r2SCAN predicts that CaTiIrAl in P-42m has an E$_f$ of -0.4 eV per atom.

PET-OMat-S (machine-learned potential) gives Co$_3$Si$_4$W in R3 an elastic modulus C$_{44}$ of 86.76 GPa, a ν$_H$ of 0.308, a polycrystalline longitudinal sound velocity of 6.096 km/s, a transverse elastic wave velocity in the polycrystal of 3.210 km/s and a Debye characteristic temperature from elastic data of 464.2 K.

PBEsol+DMFT gives MoC2 in P6/mmm (on the lattice of MoB2) a largest lasting magnetic moment of any d shell in the paramagnetic regime of 0.171 Bohr magnetons, a highest instantaneous on-site magnetic moment of the d electrons of 1.755 Bohr magnetons and a QP mass enhancement of 1.131.

r2SCAN gives MoW$_2$ in Cmcm ((001) in-plane biaxial strain of +1.6%) (remark: doubtful) an E(ε) − E(0) of 12.55 meV/atom.

OFR2 predicts that Fe7Co5PtNi in P4mm (at 10 GPa) has a net magnetization of 2.1 μB per atom.

SCAN+rVV10 gives TaPd2Cu in I4/mmm a D(E) averaged from about 0.2 eV below to about 0.2 eV above E$_F$ of 0.445 states/eV per atom and an average Fermi velocity of 2.776 10⁵ m/s.

HSE06 predicts that TiTaCo6 in Fm-3m has a calculated band-gap energy of 0.0 eV.

r²SCAN+D3(BJ) predicts that C$_8$H$_{18}$N$_4$O$_6$ in P2$_1$/c (under 0.5 GPa pressure) (remark: doubtful) has a hole conductivity effective mass (directional harmonic mean) of 6.042 m0.